First-principles data

We ran DFT (PBE) on Ca2Cd6SiGe in P4mm (remark: doubtful: it includes the strain energy of another functional's geometry) and found that its ΔH$_{mix}$ relative to CaCd$_{3}$Si (P4/nmm) and CaCd$_{3}$Ge (P4/nmm) is 0.302 meV per atom.